DFT results

With r2SCAN+rVV10, we obtain for a surface Ir atom (bonded to 9 Ir, and to C of the adsorbate; 0.1 Å above the adsorbate-free surface's top heavy atom; one of 2 alike) beside the adsorbed product of the step Ru(EtCp)2 → C14H17Ru* + H* (Ru(EtCp)2 dissociates at a C-H bond of an ethyl's CH3) on bare Ir(111) surface (coverage 0.98 per nm²) (remark: the product may have lower forms) a smallest bonded Ir–Ir distance of 2.70 angstrom, a longest Ir–Ir bond of 2.77 angstrom and a bond length between surface Ir and adsorbate C of 2.12 angstrom.